DFT (PBEsol) run on tetragonal Y5ScCu4 [P4/mmm], neutral Sc on the Cu site (site 1 of 2), 40-atom cell finished: density of states within about 0.4 eV of the Fermi level = 1.027 states/eV per atom
hybrid DFT (HSE06) run on trigonal La3ZnIn2(11-20) surface [P-3m1], 8.1 Å film (remark: doubtful: it includes the strain energy of another functional's geometry) finished: surface energy = 0.85 J/m²
DFT-LDA run on monoclinic potassium hexafluoroarsenate(010) surface [C2/m], 11.5 Å film (remark: doubtful: it includes the strain energy of another functional's geometry) finished: surface energy = 0.13 J/m²
hybrid DFT (HSE06) run on NbPt6Ni2 [C2/m], (100) surface, 11.0 Å film finished: calculated band gap = 0.00 eV
OFR2 run on tetragonal Ti2ZnAl [P4/mmm], neutral Ti on the Al site, 32-atom cell, from the pure elements (remark: doubtful: it includes the strain energy of another functional's geometry) finished: formation energy = 1.02 eV
DFT (r2SCAN) run on RuRh2Co [R-3m], (11-20) surface, 5.3 Å film finished: magnetic moment = 0.91 μB per atom
MACE-MPA-0 (machine-learned potential) run on orthorhombic B3AlNP3 [Amm2] finished: shear modulus (Hill average) = 71.49 GPa, Young's modulus (Hill average) = 178.1 GPa, Poisson's ratio (Hill average) = 0.246, Vickers hardness (empirical estimate) = 10.79 GPa, longitudinal speed of sound in a polycrystal = 8.562 km/s, transverse speed of sound in a polycrystal = 4.970 km/s
hybrid DFT (HSE06) run on tetragonal Sn3Te [P4/mmm], Pb substitutional on Sn (next to 4 Sn and 2 Te), 1 in 24 finished: density of states within about 0.4 eV of the Fermi level = 0.372 states/eV per atom
SevenNet-l3i5 (machine-learned potential) run on monoclinic SrScAu2Zn2 [C2/m] finished: shear modulus (Hill average) = 15.23 GPa, Young's modulus (Hill average) = 41.95 GPa, elastic constant C11 = 101.8 GPa, elastic constant C12 = 71.88 GPa, elastic constant C13 = 33.30 GPa, elastic constant C33 = 64.23 GPa
hybrid DFT (HSE06) run on PtCo3Rh2Al6 [Amm2] (remark: doubtful) finished: spin polarisation near the Fermi level = 18.64 %
DFT (r2SCAN) run on rhombohedral Sc3In3AlN7 [R3m], neutral Sc on the In site (site 2 of 3), 42-atom cell finished: mean outward shift of the defect site's first shell of neighbours = -0.045 Å, largest shift of a host atom = 0.048 Å
vdW-DF-cx run on rhombohedral Cu3Al4 [R-3m], Sn substitutional on Al (next to 6 Al and 6 Cu), 6.25% Sn finished: density of states within about 0.4 eV of the Fermi level = 0.316 states/eV per atom
DFT (PBEsol) run on cubic dititanium carbide, B substitutional on C, 25% B finished: lattice constant a = 8.609 Å, mean distance from the doped site to its 6 nearest neighbours = 2.147 Å, change in volume per atom = 2.117 %
DFT (r2SCAN) run on trigonal ordered In0.5Al0.5As0.5Sb0.5 [P3m1] finished: shear modulus (Hill average) = 29.81 GPa, Young's modulus (Hill average) = 76.06 GPa, elastic constant C11 = 100.1 GPa, elastic constant C12 = 39.25 GPa, elastic constant C13 = 27.60 GPa, elastic constant C33 = 120.1 GPa
DFT (PBEsol) run on rhombohedral Sc3Pt4In(10-10) surface [R-3m], 4.0 Å film finished: calculated band gap = 0.00 eV
DFT (PBEsol) run on Cr2CO [Cmcm] (remark: doubtful: the cells may be in different spin or electronic states, so their differences needn't come from the stated change) finished: density of states within about 0.4 eV of the Fermi level = 1.067 states/eV per atom, spin polarisation near the Fermi level = 52.21 %, largest spin moment on one atom = 1.117 μB
optB86b-vdW run on tetragonal RhPt2Al3(110) surface [P4/mmm], 8.2 Å film finished: density of states within about 0.2 eV of the Fermi level = 0.359 states/eV per atom
DFT (r2SCAN) run on Zn2PBr [P-4m2], neutral Br vacancy, 32-atom cell finished: net spin moment of the cell = 0.995 μB, largest spin moment on one atom = 0.027 μB
r2SCAN+rVV10 run on TaNi3 [R-3m] finished: formation energy = -0.30 eV per atom
MS2 run on tetragonal iron trialuminide(001) surface [P42/mnm], 15.7 Å film (remark: doubtful: it includes the strain energy of another functional's geometry) finished: surface energy = 2.30 J/m²
r2SCAN+rVV10 run on wurtzite-stannite MgCu2SiS4, Ni substitutional on Si, 1 in 4 finished: calculated widest gap near the Fermi level = 1.725 eV, calculated gap between filled and empty levels = 0.000 eV; vs observed: undoped MgCu2SiS4 (orthorhombic, Pmn21): band gap 3.2 eV
DFT (PBEsol) run on monoclinic LiFeSiO4 [Pc], neutral vacant O site (site 2 of 4), 28-atom cell, from the pure elements finished: formation energy = 4.78 eV
MACE-MPA-0 (machine-learned potential) run on antifluorite magnesium germanide [Fm-3m], Cl substitutional on Ge, 1 in 16 finished: substitution energy = 0.00 eV
hybrid DFT (HSE06) run on monoclinic In6Ga2Bi [C2/m] (remark: doubtful: it includes the strain energy of another functional's geometry) finished: formation energy = 0.05 eV per atom